Crystal, Symmetry, Method, Plasma frequency [eV], Rms Fermi velocity [×10⁵ m/s], Resistivity times mean free path [×10⁻¹⁶ Ω m²], Lowest plasma frequency [eV], Highest plasma frequency [eV], Resistivity times mean free path along best axis [×10⁻¹⁶ Ω m²]
FeB-type LaSi, Pnma, DFT (r2SCAN), 2.39, 2.79, 27.4, 1.93, 3.05, 19.5
Ca4AgZn2, I4/mmm, DFT (r2SCAN), 4.03, 5.25, 17.8, 3.88, 4.32, 16.8